PBEsol predicts that Ba<sub>2</sub>SrMgS<sub>4</sub> (space group P2/m) has a mean electron mass of 0.44 electron masses.
HSE06+D3(BJ) gives C<sub>9</sub>H<sub>14</sub>F<sub>6</sub>N<sub>2</sub>O<sub>4</sub> (space group P2<sub>1</sub>) a mean electron mass of 7.73 electron masses.
r²SCAN predicts that ordered Hg<sub>0.25</sub>Zn<sub>0.75</sub>S (space group P3m1) ((0001) biaxial strain, ε = -2%) has a mean electron mass of 0.17 electron masses.
r²SCAN+D3(BJ)-ATM gives C<sub>8</sub>H<sub>26</sub>Al<sub>2</sub>N<sub>4</sub> (space group P-1) a mean electron mass of 1.13 electron masses.
AM05 gives Cs<sub>3</sub>K<sub>2</sub>AgSb<sub>2</sub> (space group R-3m) ((10-10) biaxial strain, ε = -3.6%) a mean electron mass of 0.18 electron masses.
r²SCAN+D3(BJ) gives WSSe (space group P-6m2) (-0.5% biaxial strain in the (0001) plane) a mean electron mass of 0.42 electron masses.
revTPSS gives Cs<sub>5</sub>AuO<sub>2</sub>Te (space group P4/mmm) (+1.5% strain along the [001] axis, no transverse cell relaxation) (remark: doubtful) a mean electron mass of 0.58 electron masses.
mBEEF gives bromoform (CHBr3) (space group P63) (at 2 GPa) a mean electron mass of 2.66 electron masses.
vdW-DF gives C<sub>2</sub>H<sub>6</sub>Cd (space group P2<sub>1</sub>/c) a mean electron mass of 0.95 electron masses.
vdW-DF-cx predicts that CsKI2O6 (space group Pm) (+0.75% biaxial strain in the (001) plane) has a mean electron mass of 0.63 electron masses.
rVV10 predicts that C4H4GaI3N2 (space group P-1) (remark: doubtful) has a mean electron mass of 5.13 electron masses.
GAM gives GeF4 (space group C2/c) (+1% biaxial strain in the (010) plane) a mean electron mass of 0.75 electron masses.
mBJ gives Sr2Sc2O5 (space group P4/mmm) a mean electron mass of 0.88 electron masses.
PBEsol predicts that ordered AlP<sub>0.6</sub>As<sub>0.4</sub> (space group C2) (fixed Ga<sub>5</sub>P<sub>3</sub>As<sub>2</sub> cell) (remark: doubtful) has a mean electron mass of 0.31 electron masses.
LDA gives RbCaH3 (space group Pm-3m) (+0.8% biaxial strain in the (001) plane) a mean electron mass of 0.49 electron masses.
TASK predicts that KTlO (space group C2/m) (-3.6% strain along the [010] axis, no transverse cell relaxation) has a mean electron mass of 0.51 electron masses.
PBEsol predicts that Pb<sub>3</sub>SnSe<sub>2</sub>Te<sub>2</sub> (space group P4mm) has a mean electron mass of 0.36 electron masses.
rSCAN gives Sr<sub>9</sub>Te<sub>2</sub>SeC<sub>9</sub> (space group P-62m) a mean electron mass of 1.24 electron masses.
PBEsol predicts that InAl<sub>5</sub>P<sub>5</sub>Sb (space group Cm) (remark: doubtful) has a mean electron mass of 0.33 electron masses.
PBEsol predicts that ordered Hf<sub>0.5</sub>Zr<sub>0.5</sub>Si<sub>2</sub>C<sub>3</sub> (space group Cm) ((001) biaxial strain, ε = -1%) has a mean electron mass of 0.31 electron masses.
TASK predicts that SnTiO<sub>3</sub> (space group R-3c) (remark: doubtful) has a mean electron mass of 0.80 electron masses.
r²SCAN+rVV10 predicts that ordered HfSn<sub>0.5</sub>Ge<sub>0.5</sub>O<sub>4</sub> (space group Cmmm) (fixed Hf<sub>2</sub>TiGeO<sub>8</sub> cell) has a mean electron mass of 0.39 electron masses.
r²SCAN+D3(BJ) gives carbon tetrachloride (CCl<sub>4</sub>) (space group Fdd2) a mean electron mass of 1.89 electron masses.
r²SCAN predicts that La3TiO4Cl5 (space group Pnma) (-3% biaxial strain in the (100) plane) has a mean electron mass of 2.28 electron masses.